DFT results

At the the RPA on formation and cohesion (on r2SCAN's orbitals) level, monoclinic ordered Sc0.125Ga0.875N (Cm) shows a RPA cohesive energy of 4.56 eV/atom and a RPA energy of formation ΔEf of -0.74 eV/atom.
At the r2SCAN+U level, monoclinic KLiMn2Si4O12 (C2/m) shows a calculated density of 3.24 g/cc and a formation energy with respect to competing phases of -17 meV atom⁻¹. Measurements on it find a density of 3.26 g/cm³ (norrishite, printed as specific gravity).